[DFT-r2SCAN] CaLaPtAu [Amm2]: modulus of the gold nuclear quadrupole coupling e²Qq/h = 113 MHz, frequency of the uppermost Au NQR line = 59.5 MHz
[DFT-r2SCAN] Ba₂AuZn₄Ga₃ [P4̄m2]: modulus of the gold nuclear quadrupole coupling e²Qq/h = 361 MHz, frequency of the uppermost Au NQR line = 180 MHz
[DFT-r2SCAN] CaAuSi [C2/m]: modulus of the gold nuclear quadrupole coupling e²Qq/h = 307 MHz, frequency of the uppermost Au NQR line = 155 MHz
[DFT-r2SCAN] Mg2IrPt [P4/mmm]: modulus of the iridium nuclear quadrupole coupling e²Qq/h = 98.5 MHz, frequency of the uppermost Ir NQR line = 49.3 MHz, principal EFG component V_zz at the Pt site = -9.82 ×10²¹ V/m², quadrupole asymmetry parameter for platinum = 0.00